Calculated properties

Within DFT-LDA, TaNb5C6 [No. 174] (remark: doubtful: it includes the strain energy of another functional's geometry) is found to have a mixing enthalpy with respect to P-62m TaC and P-62m NbC of -7.445 meV atom⁻¹.
Within HSE12, TaNb2C3 [No. 190] (remark: doubtful: the cell and its end members may not have kept one structure) is found to have a mixing enthalpy with respect to P-62m TaC and P-62m NbC of -15.26 meV atom⁻¹.